DFT results

An O atom (bonded to 1 In, 1 Ga and 2 Zn at 1.92 to 2.26 Å) in InGaZnO4 in the amorphous phase (defect-free, quenched sample 7) was studied in HSE06 on r2SCAN geometries (remark: such values missed their lab check; a learned potential made the glass), where its quadrupole coupling C_Q of ¹⁷O equals -1.35 MHz.